First-principles data

BaPbS2O6 (P21/m) was studied in DFT (PBEsol), where its cell volume per atom equals 15.4 A^3/atom.
gamma-MoC (P-6m2) was studied in DFT (PBEsol), where its DOS near EF (about ±0.2 eV) equals 0.211 states/eV per atom and its average vF equals 5.675 10⁵ m/s.
Within HSE06@PBE, Ga3PAs2 (P63mc) is found to have a calculated direct gap Eg,dir of 1.524 eV.
Within HSE06@PBE, the zincblende SiGe(110) surface (11.9 Å film, hydrogen-capped) is found to have an electron affinity χ of 3.23 eV.
the VWMoSi6(100) surface (#42) (9.1 Å film) was studied in r²SCAN+SOC (remark: doubtful: it includes the strain energy of another functional's geometry), where its E_surf equals 2.28 J/m2.
Within DFT (PBEsol), a neutral In vacancy (next to 1 As and 3 P) in In4P3As (Amm2) (32-atom cell, from the pure elements) is found to have a defect formation energy of 3.86 eV.
Ti2TaVGe2Si6 (#5) was studied in PET-OMat-S (machine-learned potential), where its cell volume per atom equals 14.4 A^3/atom.
A (100) thin film of TiPt (about 9 Å thick) was studied in DFT (PBEsol), where its workfunction equals 4.44 eV.
Within DFT (PBE), TaNb2V3N6 (#187) is found to have a ΔEf of -1.11 eV atom⁻¹.
the wurtzite AlN(10-10) surface (#186) (13.6 Å film) was studied in DFT (PBE), where its calculated energy band gap equals 2.69 eV. In the lab, bulk AlN (adamantine, P63mc) shows a band gap of 6.2 eV (300 K).
The (010) surface of TiTaAl4 (Amm2) (3.9 Å film) was studied in optB88-vdW, where its DOS near EF (about ±0.2 eV) equals 0.689 states/eV per atom.
The (010) surface of TaFeP (Pnma) (7.1 Å film) was studied in DFT-LDA, where its workfunction equals 4.87 eV.
Within PBE+D3, a sheet of Sb2Te3 (R-3m) (1 layer) (remark: doubtful: it includes the strain energy of another functional's geometry) is found to have a ΔEf of -0.06 eV atom⁻¹.
Within DFT (PBE), the (111) surface of Pd (Fm-3m) (11.4 Å film) is found to have a mean nearest-neighbor separation of 2.782 angstrom, a height difference between the highest and lowest nuclei in the film of 9.093 angstrom and a minimum interatomic distance of 2.778 angstrom.
The (11-20) surface of InGaAsSb (R3m) (4.4 Å film) was studied in r2SCAN meta-GGA, where its calculated energy band gap equals 1.63 eV.
Within DFT (PBEsol), a neutral Ta-on-W antisite (TaW) in W2Ta3 (#69) (35-atom cell, Ta-rich) is found to have a defect formation energy of -0.09 eV.
the zincblende CdS(110) surface (4.2 Å film) was studied in rSCAN, where its valence band maximum below the vacuum level equals 6.33 eV. As measured, CdS (phase not stated) has an ionisation energy of 6.7 eV (single crystal, (110) face, 1x1 surface).
Substitutional Cd on the Ga site (CdGa) (next to 4 Sb) in In2Ga2AsSb3 (#1) (1 in 8) was studied in WC, where its calculated energy gap between occupied and unoccupied states equals 0.000 eV.
Within DFT (PBE), the (100) surface of Re2SiGe (P21) (4.9 Å film) is found to have a DOS near EF (about ±0.2 eV) of 0.744 states/eV per atom.
Substitutional Cd on the Li site (CdLi) in Li2PbTa2O7 (#139) (1 in 4) was studied in DFT (PBEsol), where its unit-cell parameter a equals 3.992 angstrom, its c-axis length equals 18.50 angstrom, its average nearest-neighbor distance at the 4-coordinate dopant site equals 2.197 angstrom and its atomic volume change ΔΩ/Ω0 equals 3.856 %.
Within PBE+D3(BJ), P substituting for S (site 7 of 7) in W2V2S7Te (P3m1) (4.76% P) is found to have a unit-cell parameter a of 3.197 angstrom, a c-axis length of 23.82 angstrom, an average nearest-neighbor distance at the 3-coordinate dopant site of 2.431 angstrom and an atomic volume change ΔΩ/Ω0 of -0.464 %.
A sheet of SnCuO2 (P4mm) (2 layers) was studied in PBE+D3(BJ) (remark: doubtful), where its workfunction equals 5.17 eV.
Within DFT (PBEsol), a neutral vacant Mo site (VMo) (next to 9 Al and 3 Cu) in TaMo2CuAl7 (#8) (33-atom cell, from the pure elements) is found to have a defect formation energy of 0.88 eV.
Within DFT (PBEsol), a (0001) thin film of Y (about 11 Å thick, with Zr for the outermost Y) is found to have a mean nearest-neighbor separation of 3.184 angstrom, a thickness d from the bottommost to the topmost atom of 7.891 angstrom and a separation between a replacement atom and the closest atom in the rest of the thin film of 3.184 angstrom.